Q: What does r²SCAN+rVV10 give for a surface Au atom (bonded to 9 Au, and to Cl of the adsorbate; level with the adsorbate-free surface's top heavy atom; one of 3 alike) beside the adsorbed product of the step SiH2Cl2 → SiH2Cl* + Cl* on uncovered (111) face of gold (adsorbed at an areal density of 0.86/nm²) (remark: the real surface's full reconstruction is left out; the product may have lower forms)?
A: The minimum bond distance r_min(Au–Au) is 2.80 Å, the Au-Au bond length (max) is 3.19 Å and the r(Au_surf–Cl_ads) is 2.64 Å.